Computed values

* Nb6RhAu (Pm-3, no. 200), Zr(Nb), 1 in every 24 substituted: r2SCAN+SOC density of states within about 0.4 eV of the Fermi level 0.933 states/eV per atom
* Zr5Te4 (I4/m, no. 87), Pd(Zr) (12-fold site), 1 in every 15 substituted: GGA-PBEsol density of states within about 0.4 eV of the Fermi level 0.607 states/eV per atom
* Zr4GaGe7 (C2), Zn substituting for Ga, 1 in 4: HSE density of states within about 0.4 eV of the Fermi level 0.199 states/eV per atom
* RhInBi (F-43m, no. 216), Cu(Rh), 1 in every 8 substituted: GGA-PBEsol density of states within about 0.4 eV of the Fermi level 0.428 states/eV per atom
* ordered Hf0.75Zr0.25N (C2/c, no. 15): optB88-vdW density of states within about 0.4 eV of the Fermi level 0.299 states/eV per atom
* ordered Sr0.5Ca0.5RuGe (P4mm, no. 99): HSE density of states within about 0.4 eV of the Fermi level 0.236 states/eV per atom
* CaPt4Si2 (P42/mnm): GGA-PBEsol density of states within about 0.4 eV of the Fermi level 0.414 states/eV per atom
* A15 niobium-tin, La(Nb), 1 in every 24 substituted: GGA-PBEsol density of states within about 0.4 eV of the Fermi level 1.104 states/eV per atom
* uranium oxyselenide (P4/nmm, no. 129), neutral Va(U), 24-site supercell: r²SCAN (remark: doubtful) density of states within about 0.4 eV of the Fermi level 0.686 states/eV per atom, spin polarisation near the Fermi level 93.66 %
* ordered Sn0.25Si0.75 (P3m1, no. 156), neutral Va(Si) (site 6 of 6), 32-site supercell: DFT-LDA density of states within about 0.4 eV of the Fermi level 0.191 states/eV per atom
* Hf4C2SbAs (P-6m2, no. 187), Nb(Hf) (site 1 of 2), 1 in every 16 substituted: rev-vdW-DF2 density of states within about 0.4 eV of the Fermi level 0.419 states/eV per atom
* Zr2PdAu3 (P4mm, no. 99), neutral Zr(Au) (next to 5 Au and 5 Zr), 24-site supercell: r2SCAN-L density of states within about 0.4 eV of the Fermi level 0.672 states/eV per atom
* CaIn5O8 (F-43m, no. 216), neutral Va(Ca), 56-site supercell: DFT-LDA density of states within about 0.4 eV of the Fermi level 0.042 states/eV per atom
* Rh2Ga5 (P-1, no. 2), neutral B(i), 28-site supercell: r²SCAN density of states within about 0.4 eV of the Fermi level 0.249 states/eV per atom
* Ti3Co5 (Cmmm, no. 65), Hf(Ti) (8-fold site), 1 in every 12 substituted: r²SCAN density of states within about 0.4 eV of the Fermi level 0.593 states/eV per atom, spin polarisation near the Fermi level 1.14 %, net spin moment of the cell 7.691 μB, largest spin moment on one atom 1.248 μB
* HfCoSi (Pnma): TASK density of states within about 0.4 eV of the Fermi level 0.617 states/eV per atom